First-principles data

HSE03 predicts that ZnCdO₂ (P3m1) has a theoretical bandgap energy of 1.22 eV.